Calculated properties

crystal; space group; case; theory; result
Mn5H2F8; P42/mnm; -; r²SCAN+U; "largest altermagnetic splitting between spin-up and spin-down bands 0.39 eV; mean altermagnetic band splitting 0.116 eV; energy of the lowest non-altermagnetic order relative to the lowest altermagnetic order 0.4 meV per magnetic atom"
HfOsSi; Ama2, #40; -; r²SCAN; net magnetization 0.00 μB/atom
LaPtH5; P21, #4; -; r²SCAN; volume 10.5 A^3/atom
CsSnCl3; R-3, #148; -; GGA-PBE; formation energy from the elements -1.48 eV atom⁻¹
KSrSb; P-62m; -; r²SCAN; formation energy from the elements -0.92 eV atom⁻¹
Y2MgAs2; P4/mbm; -; GGA-PBE; net magnetization 0.00 μB/atom
Y4Zn3Sn4; R3m, #160; without spin polarization; r²SCAN; volume 24.4 A^3/atom
TlHgBr3; Cmcm, #63; -; r²SCAN+rVV10; "density 7.13 g/cm³; E_hull (compound itself excluded from the hull) 13 meV per atom; cohesive energy 2.22 eV atom⁻¹"